Calculated properties

BLYP+D3(BJ) gives Ag3GeF7 (R3m, no. 160) (-1.5% axial strain in the [11-20] direction) a calculated band gap of 0.78 eV. r2SCAN predicts that Mo4MnGaSe8 (F-43m, no. 216) ((111) in-plane biaxial strain of -3%) (remark: doubtful: so small a gap may close between the k-points) has a calculated band gap of 0.08 eV. SOGGA11 predicts that BaNiGe3 (I4mm, no. 107) has a formation energy per atom of -0.58 eV atom⁻¹. optPBE-vdW gives La2NBi (P4/nmm, no. 129) a DOS within ~0.2 eV of E_F of 0.111 states/eV per atom.